At the DFT-r2SCAN level, Ni₂PtRh (I4̄m2) shows an optical absorption per unit volume of a small spherical particle in water between 400 and 700 nm of 11 μm²/μm³ and an optical absorption per unit volume of a small spherical particle in water between 700 and 1350 nm of 2.7 μm²/μm³.